| Crystal | System | Theory | Remark | Log10 of the net rate per site in s⁻¹, ignoring competing reactions (150 °C) | Log10 of the net rate per site in s⁻¹, ignoring competing reactions (250 °C) | Log10 of the net rate per site in s⁻¹, ignoring competing reactions (350 °C) | Log10 of the net rate per site in s⁻¹, ignoring competing reactions (450 °C) |
|---|---|---|---|---|---|---|---|
| OH-terminated amorphous SiO2 (4.1 OH nm⁻²) | reaction C7H18NO2Si* + H* → C3H9N + C4H10O2Si* at a full inhibitor layer of (3-aminopropyl)triethoxysilane (bound by APTES + H* → SiC7H18NO2* + C2H6O; 1.4 per nm²), 1.45 nm² cell | transition-state theory on r2SCAN+rVV10 | this method missed its lab check on layers' densities and losses; a higher saddle may lie on the way; one patch of a glass that a learned potential made; the saddle covers only part of the step; the slab has a lower form | -15.1 | -9.5 | -5.7 | -3.0 |